With DFT (r2SCAN), we obtain for a Pd6P(001) slab (space group P4/mmm) a surface energy γ of 1.40 J m-2. Calculations on MgBi (space group R-3m) with DFT (r2SCAN) yield a net magnetization of 0.00 μB per atom. With DFT (LDA), we obtain for Li2TeO4 (space group C2/c) a formation energy from the elements of -1.83 eV per atom. With hybrid DFT (HSE06), we obtain for CaTlBr3 (space group Cmcm) a calculated Eg (direct) of 4.69 eV.